First-principles data

- the reaction WH2Cp2(g) + 20 N2O(g) → W(s) + 10 CO2(g) + 6 H2(g) + 20 N2(g): rev-vdW-DF2 (remark: this method missed its lab check, putting depositions too far uphill) reaction energy (electronic) -46.38 eV, Gibbs reaction energy at 200 °C, all gases at 1 bar each -58.22 eV, Gibbs reaction energy at 300 °C, all gases at 1 bar each -60.32 eV, Gibbs reaction energy at 400 °C, all gases at 1 bar each -62.47 eV
- reaction NiCp2(g) + 5 H2(g) → Ni(s) + 5 C2H4(g): optB88-vdW//rev-vdW-DF2 (remark: this method missed its lab check, putting depositions too far uphill) reaction energy (electronic) -1.29 eV, Gibbs reaction energy at 200 °C, all gases at 1 bar each -0.68 eV, Gibbs reaction energy at 300 °C, all gases at 1 bar each -0.70 eV, Gibbs reaction energy at 400 °C, all gases at 1 bar each -0.70 eV